DFT results

At the LDA level, perovskite-type KTaO$_3$ in which niobium replaces 4 of the tantalum atoms in 8 formula units (single quasirandom supercell relaxed to zero stress, Cc, pseudocubic axes ordered a ≤ b ≤ c) (remark: the same calculation in r2SCAN+rVV10 missed its lab check; the cell is polar, so this may be a frozen ferroelectric's response; the soft mode is very sensitive to the pseudopotentials) shows a polar soft-mode frequency ω$_{SM}$ along a of 80 cm⁻¹, a frequency of the soft mode polarized along b of 65 cm⁻¹, a c-axis soft-mode frequency of 65 cm⁻¹, a proportion of the ionic dielectric response along a arising from the soft phonon of 0.20, a soft-mode fraction of the ionic dielectric tensor component ε$_{ion}$,bb of 0.13 and a soft-mode share of the c-axis lattice permittivity of 0.13. According to PBEsol, Ruddlesden-Popper Sr5Ti4O13 with 1 Zr for Ti in 2 formula units (stress-free, space group P1, the ideal Ruddlesden-Popper cell's axes a ≤ b) (remark: the same calculation in r2SCAN+rVV10 missed its lab check; functionals disagree on whether it's polar; the cell is polar, so this may be a frozen ferroelectric's response) has a polar soft-mode frequency ω$_{SM}$ along a of 63 cm⁻¹, a frequency of the soft mode polarized along b of 70 cm⁻¹, a c-axis soft-mode frequency of 113 cm⁻¹, a proportion of the ionic dielectric response along a arising from the soft phonon of 0.10, a soft-mode fraction of the ionic dielectric tensor component ε$_{ion}$,bb of 0.29 and a soft-mode share of the c-axis lattice permittivity of 0.16. According to r2SCAN+rVV10, perovskite-type BaTiO$_3$ in which bismuth replaces 4 of the barium atoms and scandium replaces 4 of the titanium atoms in 8 formula units (single quasirandom supercell relaxed to zero stress, Cc, pseudocubic axes ordered a ≤ b ≤ c) (remark: this method missed its lab check; the cell is polar, so this may be a frozen ferroelectric's response) has a polar soft-mode frequency ω$_{SM}$ along a of 54 cm⁻¹, a frequency of the soft mode polarized along b of 54 cm⁻¹, a c-axis soft-mode frequency of 54 cm⁻¹, a proportion of the ionic dielectric response along a arising from the soft phonon of 0.11, a soft-mode fraction of the ionic dielectric tensor component ε$_{ion}$,bb of 0.11 and a soft-mode share of the c-axis lattice permittivity of 0.13.